Computed values

[DFT (r2SCAN)] amorphous InGaZnO4 of low density (5.53 g/cm³), O atom (of a hydroxyl; neighbours Ga at 1.87 Å (which has 4 O), In at 2.24 Å (6 O); H at 1.019 Å; 1.02 Å from the defect) at interstitial H (charge -1; as a hydroxyl; nearest metals Ga at 2.2 Å, Zn at 2.4 Å, In at 2.7 Å, Ga at 2.8 Å and Zn at 2.9 Å) (remark: such values missed their lab check; a learned potential made the glass; metals trap two of the electrons, and in HSE06 such forms are almost never as stable as charge +1; includes a lasting rearrangement of the glass): ¹⁷O quadrupole coupling constant (C_Q) = 5.95 MHz, electric field gradient asymmetry parameter = 0.24
[ωB97M-V/SMD//B3LYP-D4] first intermediate in the aqueous cleavage of the Ge-O bond of GeCl2(OH)-OGeH3 (a cluster model of GeO2) by acid hydrolysis with H3O⁺, 3 further explicit waters, etchant at 1 mol/L, associative path; at this point: adduct: Wiberg bond order between the central Ge and the leaving O = 0.74, IAO partial charge of the central Ge = 1.43 e, IAO charge q(O) of the leaving atom = -0.89 e
[harmonic transition-state theory on r2SCAN+rVV10//rev-vdW-DF2] the reaction SiHI* → SiI* + H* on Co/Si-terminated CoSi(100) (remark: the same calculation in rev-vdW-DF2 missed its lab check on barriers; a bond is so stretched that an adsorbate may be little more than its pieces; the slab's lower magnetic state isn't used): log10 k_fwd (s⁻¹) at 200 °C = 11.4, log10 k_fwd (s⁻¹) at 300 °C = 11.7, log10 k_fwd (s⁻¹) at 400 °C = 11.9
[B2GP-PLYP-D3(BJ)//ωB97X-D3(BJ)] Ir⁻ + O channel of DEA to gaseous IrO (remark: not checked against measurements; a ground state's spin is unsure): thermodynamic threshold (T = 0 K) = 3.30 eV
[rev-vdW-DF2//r2SCAN+rVV10] a-SiO2 with an OH site density of 4.1 sites/nm², reaction O-H* + MoF6 → O-MoF5* + HF at a full inhibitor layer of ethanol (bound by EtOH + OH* → C2H5O* + H2O; 3.4 per nm²), 1.45 nm² cell (remark: not checked against measurements; one patch of a glass that a learned potential made; the slab has a lower form): TS energy relative to separated reactants = 1.31 eV, surface reaction barrier starting from the adsorbed state = 1.61 eV, ΔEr for forming the adsorbed products from the non-interacting reactants = 0.32 eV, E(separated products) − E(separated reactants) = 0.62 eV
[RPBE//r2SCAN+rVV10] fluorinated monoclinic HfO2(-111), with 18.3 F per nm², ligand transfer F* + SiCl4 → Cl* + SiFCl3, which hands Cl to a top Hf atom (originally bonded to 5 F and 3 O; already with 2 Cl in place of as many F; already 2.8 Å from its original site), 1.31 nm² cell (remark: r2SCAN+rVV10 missed its lab check on barriers; a higher saddle may lie on the way; the barrier may be largely the molecule's release from another site; the starting surface has a lower form; the surface is metastable, as it has a lower form): E(TS) − E(adsorbed state) = 1.03 eV, TS energy relative to separated reactants = 1.84 eV, reverse activation barrier relative to the adsorbed products = 1.50 eV, Ea,overall (largest rise from any state to a later one, incl. desorption) = 1.84 eV
[PBEsol + Boltzmann transport with a constant mean free path] L10 PtZn, r2SCAN structure (remark: not checked against measurements): Δρ⊥/ρ0 (orbital, averaged over three axes, Bλ = 100 T·nm) = 0.36 %, Δρ⊥/ρ0 (orbital, averaged over three axes, Bλ = 1000 T·nm) = 17 %, longitudinal Lorentz-force magnetoresistance Δρ/ρ0 (three-axis mean, B × mean free path = 100 T nm) = 0.077 %, longitudinal Lorentz-force magnetoresistance Δρ/ρ0 (three-axis mean, B × mean free path = 1000 T nm) = 1.7 %
[optB88-vdW//rev-vdW-DF2] AlBrI(ads) → AlI(ads) + Br(ads) on Al-terminated γ-TiAl(110) (remark: this method puts whole depositions too far uphill): reaction energy relative to isolated adsorbed species, without coadsorbate interactions = 0.21 eV
[CCSD(T)//PBE0-D3(BJ)] the gas-phase reaction InCl2(hmds) → InCl2 + hmds, hmds: bis(trimethylsilyl)amido (remark: not checked against measurements): reaction enthalpy for bond cleavage at 298 K = 332.8 kJ/mol
[ωB97M-V//ωB97X-D3(BJ)] gas-phase dissociation triaz⁻ → (CH3)2CHNNNC(CH3)2⁻ + H, parent molecule: the neutral radical of the 1,3-diisopropyltriazenido ligand (remark: not checked against measurements): energy of dissociation at 0 K = 3.23 eV
[hybrid DFT (HSE06)] amorphous indium gallium oxide (1:1 In:Ga) with one O replaced by F, at an O site originally bonded to Ga at 1.82 Å, In at 2.03 Å, Ga at 2.11 Å (remark: a learned potential made the glass; not checked against measurements; one site in one model): reaction energy for filling the oxygen vacancy with ½F2 (charge state 0 → +1, Fermi level at the CBM, negative if favorable) = -3.65 eV, reaction energy for filling the oxygen vacancy with ½F2 (charge state +2 → +1, Fermi level at the CBM, negative if favorable) = -5.34 eV
[r2SCAN+rVV10] organosilicate glass (SiCOH) with one methyl group to three Si (modelled as Si30C10O55H30), reaction Si-O + HF → Si-F + H-O of one molecule with one Si-O bond, mean over 3 typical bonds (remark: barely checked against measurements; the glass is a bond-switching model; probably about 0.2 eV too low, to judge by coupled cluster on molecules; at some sites a higher saddle may lie on the way): barrier height ΔE‡ relative to the infinitely separated molecule and glass = 0.95 eV, barrier to reaction from the molecule's energetically most favourable state beside the bond = 1.41 eV
[rev-vdW-DF2] O on S's site in free-standing monolayer 1T-PtS2 (remark: a lower bound, as the guest's own compounds aren't counted; not checked against measurements): energy of formation when neutral, platinum-rich, taking oxygen from O2 gas = -0.51 eV, energy of formation when neutral, sulfur-rich, taking oxygen from O2 gas = -0.01 eV
[r2SCAN+rVV10] stepped 4H-SiC(0001) surface with bilayer steps, H-terminated except at the reaction site, reaction SiH4(g) → SiH3* + H* (dissociative adsorption; SiH3 goes to the C atom and H to the Si atom) at an atom of a step's edge and a top atom bonded to it (bare C and bare Si), 2.62 nm² cell (remark: this method missed its lab check on barriers): barrier height referenced to the adsorbed state = 0.17 eV, transition state energy with respect to the isolated reactants = -0.29 eV, barrier for the reverse reaction = 2.36 eV
[r2SCAN on HSE06 geometries] zinc-blende Si0.5Ge0.5 (space group F-43m, No. 216), V_Si–V_Ge, an ordered alloy, charge -2, spin 1, about Cs symmetry, nucleus: Si with 4 Ge at 2.40 to 2.44 Å, 4.33 Å from the atom with the most spin, mean of 4 alike (remark: the isotropic part lacks core polarization): ²⁹Si a_iso = -17.8 MHz, silicon-29 dipolar hyperfine coupling constant (A∥ − A_iso)/2 = -3.06 MHz
[rev-vdW-DF2//r2SCAN+rVV10] clean (110) surface of tungsten, MoOCl4 adsorbed on a full inhibitor layer of bis(dimethylamino)dimethylsilane (bound by SiMe2(NMe2)2 → SiC4H12N* + C2H6N*; 1.3 per nm²), less one molecule per cell,, 1.48 nm² cell (remark: not checked against measurements; its electronic state is in doubt): molecular ΔE_ads (negative for binding) = -5.38 eV